Computed values

- Ba2IrPtIn4 [Amm2]: optPBE-vdW (remark: doubtful: it includes the strain energy of another functional's geometry) energy of formation -0.54 eV/atom
- KVN2 [Fd-3m]: PET-MAD-S 1.6 (machine-learned potential) energy of formation -0.94 eV/atom
- Ag2RuBr6 [R-3]: revTPSS (remark: doubtful: it includes the strain energy of another functional's geometry) energy of formation -0.30 eV/atom
- MoRhCu4 [F-43m]: hybrid DFT (HSE06) (remark: doubtful: it includes the strain energy of another functional's geometry) energy of formation 0.20 eV/atom
- SrAl2PbO6 [R32]: DFT-LDA energy of formation -2.75 eV/atom
- NbCrPt14 [P-1]: DFT (PBEsol) energy of formation -0.25 eV/atom
- YAgAl [P-6m2]: DFT-LDA (remark: doubtful: it includes the strain energy of another functional's geometry) energy of formation -0.47 eV/atom
- ordered Nb2In0.5Ga0.5C [P-6m2]: DFT (PBEsol) energy of formation -0.58 eV/atom
- ordered Al0.8Ga0.2Sb [I-4]: DFT (r2SCAN) energy of formation -0.25 eV/atom
- Ta3Nb2Ru3 [Cmmm]: DFT (r2SCAN) energy of formation -0.31 eV/atom
- Ba4ZnO5 [I4]: hybrid DFT (HSE06) energy of formation -2.26 eV/atom
- CoCu6Al7 [P2/m]: hybrid DFT (HSE06) energy of formation -0.22 eV/atom